HSE06 predicts that a nearest-neighbor Va_{O}–Va_{Si} pair in sinoite (Si2N2O) (most stable configuration of each charge state) (remark: not checked against measurements) has a lowest principal value of the defect elastic dipole, q = -2, Fermi energy at the valence-band maximum (expansion positive) of 4.8 eV, an intermediate principal value of the elastic dipole tensor (positive = expansive) for charge state -2, Fermi level at the VBM of 11.3 eV and a P_1 in the -2 charge state for E_F = E_v (elastic dipole principal values ordered P_1 ≥ P_2 ≥ P_3, positive for dilatation of the crystal) of 12.7 eV. HSE06 gives a nearest-neighbor Ca_{Al}–H_{i} pair in α-Al2O3 [R-3c, no. 167] (most stable configuration of each charge state) (remark: the supercell may bias an open shell's anisotropy; not checked against measurements) a lowest principal value of the defect elastic dipole, q = +2, Fermi energy at the valence-band maximum (expansion positive) of 16.1 eV, an intermediate principal value of the elastic dipole tensor (positive = expansive) for charge state +2, Fermi level at the VBM of 24.5 eV and a P_1 in the +2 charge state for E_F = E_v (elastic dipole principal values ordered P_1 ≥ P_2 ≥ P_3, positive for dilatation of the crystal) of 40.3 eV.